First-principles data

According to HSE06+SOC, conduction-band electrons in wittichenite-type Cu3SbS3 has a Seebeck coefficient at 900 K (doping 1e+18 per cm³) of -719 μV/K, a Seebeck coefficient at 900 K (doping 1e+19 per cm³) of -521 μV/K, a Seebeck coefficient at 900 K (doping 1e+20 per cm³) of -323 μV/K and a Seebeck coefficient at 900 K (doping 1e+21 per cm³) of -134 μV/K.

At the r²SCAN+SOC level, holes in Sr3WO6 in P21/c (remark: The holes are so heavy that they may hop rather than move in bands, which the calculation assumes) shows a Seebeck coefficient at 900 K (doping 1e+18 per cm³) of 843 μV/K, a Seebeck coefficient at 900 K (doping 1e+19 per cm³) of 645 μV/K, a Seebeck coefficient at 900 K (doping 1e+20 per cm³) of 446 μV/K and a Seebeck coefficient at 900 K (doping 1e+21 per cm³) of 247 μV/K.

At the r²SCAN+SOC level, mobile holes (h⁺) in Ta2NiRuSn2 in I-42d (remark: The undoped crystal's own electrons and holes change the coefficient by 10 μV/K or more up to 10¹⁹ per cm³ at 600 K and up to 10²⁰ at 900 K, and the second set's often at heavier doping and lower temperature too. Those values, of which some even have their sign reversed, hang on the gap, and on giving electrons and holes the same relaxation time. HSE06 gives these bands a gap of 0.64 eV) shows a Seebeck coefficient at 300 K (doping 1e+18 per cm³) of 426 μV/K, a Seebeck coefficient at 300 K (doping 1e+19 per cm³) of 235 μV/K, a Seebeck coefficient at 300 K (doping 1e+20 per cm³) of 89 μV/K and a Seebeck coefficient at 300 K (doping 1e+21 per cm³) of 84 μV/K.

At the r²SCAN+rVV10 level, Ba2P2S6 in P2_1/c (T = 300 K) shows a median free path (heat carriers) of 40 nm, a median speed (heat carriers) of 1.9 km/s and a median lifetime (heat carriers) of 18 ps.

According to r²SCAN+rVV10 and r²SCAN, BeSnSb2 in I-42d has an elastic constant (C11) of 87.7 GPa, an elastic constant (C12) of 39.3 GPa, an elastic constant (C13) of 36.2 GPa, an elastic constant (C33) of 86.8 GPa, an elastic constant (C44) of 42.3 GPa and an elastic constant (C66) of 45.0 GPa.

According to r²SCAN+rVV10 and r²SCAN, MgHgSe2 in R3m has a strongest infrared line of 276 cm-1, a strongest infrared line's intensity of 363 km/mol, a total infrared intensity of 984 km/mol and a highest polar longitudinal frequency of 310 cm-1.

At the r2SCAN meta-GGA level, V2O5 in Cc shows an energy above hull of 15 meV/atom, a cohesive energy of 5.83 eV/atom and a density of 3.21 g/cm³. In the lab, V2O5 (Pmmn) shows a cohesive energy of 5.68 eV per atom (atomization enthalpy at 298 K, from measured heats, thermochemical cycle) and a density of 3.36 g/cm³ (293 K).

According to r²SCAN+SOC, holes in RbNdTe2 in R-3m has a Seebeck coefficient at 300 K (doping 1e+18 per cm³) of 402 μV/K, a Seebeck coefficient at 300 K (doping 1e+19 per cm³) of 214 μV/K, a Seebeck coefficient at 300 K (doping 1e+20 per cm³) of 79 μV/K and a Seebeck coefficient at 300 K (doping 1e+21 per cm³) of 26 μV/K.

At the r2SCAN meta-GGA level, Hf3SiO8 in P-43m shows an energy above hull of 69 meV/atom, a cohesive energy of 7.43 eV/atom, a density of 9.20 g/cm³ and a formation energy with spin-orbit coupling of -3.553 eV/atom.

According to r²SCAN+rVV10, Ag2HgSiTe2Se2 in C2 has an energy above hull of 67 meV/atom, a cohesive energy of 2.98 eV/atom, a density of 6.44 g/cm³ and a formation energy with spin-orbit coupling of -0.191 eV/atom.

At the HSE06+SOC level, holes in K2SnCl6 in P21/c shows a highest power factor over relaxation time (300 K) of 14 ×10¹⁰ W/(m K² s), a highest power factor over relaxation time (600 K) of 18 ×10¹⁰ W/(m K² s) and a highest power factor over relaxation time (900 K) of 19 ×10¹⁰ W/(m K² s).

At the HSE06 hybrid DFT level, CuAlSnS4 in Imma shows an electronic permittivity of 7.05, a refractive index of 2.66, a birefringence of 0.012, a reflectance below the gap of 0.205 and an electronic polarisability of 21.2 Å³ per formula unit.